compound; system; method; remark; TS energy shift, covered minus clean surface, gas-referenced [eV]
the reaction H2O* → OH* + H* on Mo(110) precovered with 2.3 (Cp) per nm²; 1.75 nm² cell; optB88-vdW//rev-vdW-DF2; "the same calculation in rev-vdW-DF2 missed its lab check on clean surfaces' barriers; the clean surface's cell may differ in width"; 0.02
reaction Ru(cymene)(chd)* → Ru(cyclo[C(C(CH3)2)CHCHC(CH3)CHCH])(chd)* + H* on Ru(0001) precovered with 3.8 NH per nm²; 1.59 nm² cell, chd: 1,3-cyclohexadiene, cymene: p-cymene; RPBE//rev-vdW-DF2; "the barrier may be too high, as the path starts above the reactants' lowest state; it binds differently on the clean surface"; 1.06
surface reaction Rh(CH2CHCH2)3_ads → Rh(CH2CHCH2)2(CH2CHCH)_ads + H_ads on Rh(111) with 5.7 × 10¹⁴ cm⁻² of preadsorbed NH; surface cell area 1.57 nm²; RPBE//rev-vdW-DF2; "the barrier may be too low, as DFT didn't follow the whole path; DFT didn't follow the whole path; it binds differently on the clean surface"; 1.33